Calculated properties

Crystal, Space group, System, Method, Remark, Result
Mo(110) surface with a 1/2 ML (2×1) oxygen overlayer in threefold sites, -, "C atom (bonded to H, 2 C and Hf; one of 10 alike) of intact adsorbed HfCp2Cl2, adsorbed at an areal density of 0.89/nm²", PBEsol ΔSCF on r2SCAN+rVV10 geometries, not checked against measurements; the hole is probably overscreened in this small cell, "core-level C 1s binding-energy shift (relative to C bonded to H, 2 C and Hf in gaseous HfCp2Cl2, after adding the adsorbate-free surface's work function) -0.24 eV"
Mo(110)/a-Al2O3/Mo(110) MIM structure with 6.2 added oxygen atoms per nm², -, O atom (bonded to 3 Mo at 2.07 to 2.18 Å; 3.3 Å from the defect's centre; 1.3 Å outside the electrode's outer plane) at Ti on Al's site (2.3 Å into the amorphous Al2O3 from the electrode's outer plane) in a stack, PBEsol ΔSCF on r2SCAN geometries, "atoms' shifts narrowly missed their lab check; one small model of the interface; the stack has a lower, rebuilt form; includes a wider rearrangement of the stack; atoms move off their sites; the shift's zero is unsure by a few tenths of an eV", "O 1s binding energy minus its average over sites 3 to 5.5 Å from the metal in amorphous Al2O3 without the defect -1.27 eV; initial-state component of the O 1s CLS vs. the mean line in defect-free a-Al2O3 at 3–5.5 Å from the metal 0.58 eV; core-hole screening contribution to the O 1s binding energy shift, referenced to the average over sites 3–5.5 Å from the metal in defect-free a-Al2O3 -1.85 eV"
a-InGaZnO (In:Ga:Zn = 3:2:1), -, "O atom (neighbours Ga at 1.85 Å (which has 4 O), In at 2.16 Å (6 O), Ga at 2.19 Å (5 O), In at 2.42 Å (6 O)), quenched structure 6, no defects, broadening of 1 eV, energy axis shifted so the ZnO peak matches experiment", LAK with a full core hole on r2SCAN geometries, not checked against measurements; a learned potential made the glass, absolute height of the 1st of 2 peaks in the oxygen K-edge absorption spectrum 1.15 Mb; X-ray absorption cross-section σ at the 2nd of 2 O K-edge peaks 0.71 Mb
diamond (C), -, "substitutional Be impurity, charge -1, spin 1/2, about C3v symmetry, nucleus: C with 4 C at 1.53 to 1.55 Å, 2.41 Å from the atom with the most spin, mean of 3 alike", PBEsol on HSE06 geometries, -, isotropic HFCC for ¹³C 18.8 MHz; axial component b of the carbon-13 hyperfine tensor (A∥ = a + 2b) 4.66 MHz; spin density integrated over the atom's Voronoi cell 0.034 electrons
(111) face of bare rhodium, -, "ordered monolayer of the phosphonic acid C7H9O3P (R-PO(OH)2 → RPO3H* + ½ H2, R = benzyl), grafting density 4.6 molecules/nm², 2 per simulation cell", optB88-vdW on rev-vdW-DF2 geometries, not checked against measurements, "average reaction energy per adsorbate (uncoated surface and gas as reference, negative = favourable) -1.97 eV"
zinc-blende GaAs, No. 216, "C-on-As substitution next to a vacancy on the As sublattice, charge +1, spin 1/2, about Cs symmetry, nucleus: Ga with 3 As at 2.44 to 2.45 Å, with the most spin", PBEsol on HSE06 geometries, this charge is never the stable one; the isotropic part lacks core polarization, gallium-69 contact hyperfine constant 468 MHz; ⁶⁹Ga anisotropic hyperfine parameter b (A∥ = a + 2b) 54.4 MHz
gaseous ZnEt2(OMe2), -, name: (dimethyl ether)diethylzinc, binary-encounter-Bethe (BEB) theory on G0W0 levels//ωB97X-D3(BJ), not checked against measurements, total electron-impact ionization cross section Q_ion(10 eV) 0.368 Å²; total electron-impact ionization cross section Q_ion(12 eV) 1.09 Å²; total electron-impact ionization cross section Q_ion(15 eV) 3.42 Å²; total electron-impact ionization cross section Q_ion(20 eV) 8.35 Å²; total electron-impact ionization cross section Q_ion(30 eV) 15.8 Å²; total electron-impact ionization cross section Q_ion(50 eV) 22.1 Å²
cristobalite-like GeSe2, No. 122, "Te-on-Se substitution, using elemental reference phases for the atomic chemical potentials", DFT-HSE06, not checked against measurements, "defect formation energy E^f for a mid-gap Fermi level 0.56 eV; thermodynamically stable charge state at EF = E_VBM + Eg/2 0.00 e; formation energy (charge +1, Fermi level at VBM) 0.41 eV; formation energy (charge 0, Fermi level at VBM) 0.56 eV; formation energy (charge -2, Fermi level at VBM) 4.90 eV"
InGaZnO4 quenched into the amorphous state at 3 K ps⁻¹, -, "O atom (bonded to 2 In, 1 Ga and 1 Zn at 1.88 to 2.25 Å), non-defective cell, melt-quench realization 6", r2SCAN with semicore states, such values missed their lab check; a learned potential made the glass, C_Q(¹⁷O) -2.46 MHz
"intermediate 2 for water attack cleaving the Si–N bond of SiF3–N(CH3)SiH3, a cluster model of SiCN, in aqueous solution", -, "3 further explicit waters, in pure water, associative path; at this point: adduct", ωB97M-V/SMD//B3LYP-D4, -, WBI(Si–N_leaving) 0.42; partial charge on the central Si from IAO population analysis 2.00 e; charge of the departing N atom in the intrinsic atomic orbital basis -0.79 e; Wiberg index of the Si–O bond just formed 0.73
H-covered In0.5Ga0.5P(001) (2×2), -, "band of the antisymmetric C-H stretch of CH3 bonded to Zn (2 modes per cell) at the reacting site after the step Zn(CH3)2(g) + H* → ZnCH3* + CH4(g) (at a surface P atom; with one H on each dimer), 1.3 nm² surface cell", r2SCAN+rVV10, the product may have lower forms, intensity-weighted ⟨ν̃_harm⟩ 3111 1/cm; Morse estimate of the anharmonic vibrational wave number 2983 1/cm; harmonic frequency of the deuterated isotopologue (D replacing H) 2302 1/cm
zinc-blende InP, -, "As-on-In substitution, charge state +1, 1 unpaired electron, free-carrier scattering neglected", r2SCAN + T-matrix and Boltzmann transport, this method missed its lab check on dopants that give free carriers; the defect's scattering is probably a little low; leaves out scattering by the defect's spin or reorientation, "phonon thermal conductivity at 300 K and a defect density of 1 × 10¹⁷ cm⁻³ 63.5 W/(m K); kL (300 K, defect conc. 1e18 cm⁻³) 58.4 W/(m K); κL at 300 K with 1 × 10¹⁹ defects/cm³ 40.4 W/(m K); κ_latt(300 K) at a defect concentration of 1×10²⁰ cm⁻³ 19.2 W/(m K); lattice thermal conductivity κL (300 K, 1e21 defects/cm³) 7.34 W/(m K)"
missing As atom near the interface of an Al2O3 film on In0.5Ga0.5As(110), -, "site 9.1 Å inside In0.5Ga0.5As from interface 2, where the lower (110) face of In0.5Ga0.5As meets Al2O3, with 2 Ga and 2 In nearest neighbours", DFT-HSE06, one site in one model; the defect moves or rebonds away from this site, total spin magnetisation in charge state -3 0.00 Bohr magnetons; smallest Ga-In spacing across the vacancy for defect charge -3 2.65 angstrom
Si on Hf's site in a stack of amorphous HfO2 between TiN(001) electrodes, -, "3.1 Å from the electrode's outer plane at interface 1, in the amorphous HfO2, at a site bonded to 1 N + 5 O, 8.6×10¹³ per cm²", DFT-HSE06, one site in one model; the defect moves or rebonds away from this site; includes a wider rearrangement of the stack; a hybrid's energy for a metal is a doubtful reference; not checked against measurements, "energy of formation with respect to silicon and hexagonal close-packed hafnium, evaluated at the electrode Fermi level 2.95 eV"
CH3 adsorbed on Cl-precovered (9.9 nm⁻²) Si-terminated CoSi2(111), -, supercell area of 1.12 nm², RPBE//rev-vdW-DF2, "the same calculation in rev-vdW-DF2 missed its lab check on clean surfaces; the surface itself rearranges; the layer rearranges into a higher form than its reference, and a lower one may exist; an adsorbed state may be short-lived; the layer has a lower arrangement that the search missed; may include a further rebuilding of the surface", "adsorption energy E_ads (negative = bound) -0.56 eV; E_ads − E_ads(clean surface), positive if weaker 1.33 eV"
S at the Ru(0001)/Ta-terminated WC-type TaN(0001) coincidence interface, -, "areal solute density 1/1.01 nm⁻², commensurate 16:13 surface cells, θ = 13.9°, ε(TaN) = 2.2%, 2.2%", DFT-r2SCAN, "this method missed its lab check; an idealized interface, with no sites tried inside the TaN; the host has moments that may be an artifact; the conductor would break within itself first", "Δ(2γ_int) per solute atom in the Rice-Wang model, solute on the Ru fracture surface (negative = embrittling) -2.98 eV; change in ideal work of separation per area, solute remaining on the Ru surface -0.47 J m-2"
CHOH adsorbed on Ru(0001) precovered with 1.3 cod per nm², -, "1.59 nm² cell, cod: 1,5-cyclooctadiene", rev-vdW-DF2, an adsorbed state may be short-lived, net atoms-in-molecules (AIM) charge of the adsorbate -0.47 e; adsorption-induced work function shift Δφ -0.12 eV; top harmonic vibrational frequency of the adsorbed species 3466 1/cm
Cu(Me-amd) + O → Cu(CH3NC(CH2)NCH3) + OH in the gas phase, -, "Me-amd: N,N'-dimethylacetamidinate", ωB97X-D3(BJ), -, r(C–H) of the reacting bond in the first reactant 1.10 angstrom; MBO of the reacting C–H bond in reactant 1 0.94; Hirshfeld charge of Cu in the first reactant 0.38 e; q(C) at the reaction center of reactant 1 (Hirshfeld) -0.11 e
the third transition state in the aqueous cleavage of the Si-Si bond of Si(SiH3)2(OH)-SiH3 (a cluster model of silicon) by OH⁻, -, "no further explicit waters, etchant at 1 mol/L, associative path; at this point: H transfer", B3LYP-D4/C-PCM, -, length of the Si–Si bond to the leaving group 3.999 angstrom; imaginary frequency (absolute value) 1125 1/cm
Ge(110) with a monolayer of H (one on each outermost Ge atom), -, "etch step (*Ge)(*GeH)2Ge(NH2) + HF(g) → (*Ge)(*GeH)GeF(NH2) + *GeH2 (HF breaking the Ge-Ge chain bond), cell area 1.36 nm²", HSE06-D3(BJ)//r2SCAN+rVV10, "its k-points omit Γ, so the gap may be too wide", "calculated electronic band gap of the thin slab prior to the step, with surface states included 2.47 eV; E_HOMO (slab, before reaction, vs. vacuum) -5.23 eV; vacuum-aligned LUMO level of the starting slab -2.76 eV; calculated transition-state bandgap of the thin slab with surface states 2.12 eV; calculated thin-slab band gap including surface states with the products adsorbed 2.36 eV"
the gas-phase ligand exchange Al(CH3)2Cl + BBr3 → Al(CH3)BrCl + BBr2CH3, -, -, ωB97M-V//ωB97X-D3(BJ), -, Eckart-barrier tunneling enhancement factor at the highest saddle point at 100 °C 1.1; Eckart-barrier tunneling enhancement factor at the highest saddle point at 200 °C 1; Eckart-barrier tunneling enhancement factor at the highest saddle point at 300 °C 1; Eckart-barrier tunneling enhancement factor at the highest saddle point at 400 °C 1
amorphous Ga-Zn mixed oxide with a molar Ga-to-Zn ratio of 2:1, -, "O atom (bonded to 2 Ga and 2 Zn; 3.69 Å from the defect) at an O vacancy (charge 0; the missing O was bonded to 3 Ga; nearest metals Ga at 1.4 Å, Ga at 1.6 Å, Ga at 2.0 Å, Zn at 3.4 Å and Ga at 3.5 Å)", DFT-r2SCAN, not checked against measurements; a learned potential made the glass; with the core hole its sign may differ, "initial-state contribution to the O 1s binding energy shift from the average over O atoms in the defect-free film 0.29 eV; O 1s binding energy shift in the initial-state approximation, relative to the same atom without the defect 0.01 eV"
amorphous In-Zn mixed oxide with a molar In-to-Zn ratio of 5:1, -, "O atom (bonded to 3 In and 1 Zn; to 3 In without the defect; 2.89 Å from the defect) at interstitial H (charge -1; as a hydroxyl; nearest metals In at 2.7 Å, In at 2.7 Å, In at 2.9 Å, In at 3.3 Å and In at 3.3 Å)", DFT-r2SCAN, "such values missed their lab check; a learned potential made the glass; metals trap two of the electrons, and in HSE06 such forms are almost never as stable as charge +1; includes a lasting rearrangement of the glass", C_Q(¹⁷O) -3.45 MHz; EFG tensor asymmetry 0.08
α-cristobalite SiO2(101) with a surface OCH3 density of 4.9 nm⁻², -, "reacted InMe3 (split into C2H6In (on O) and C2H6 (with CH3 from the slab, with no bond to the surface)), adsorbed at an areal density of 0.61/nm²", r2SCAN on r2SCAN+rVV10 geometries, other products may be lower, adsorption-induced vacuum level shift ΔE_vac (relative to the surface without adsorbate) 0.01 eV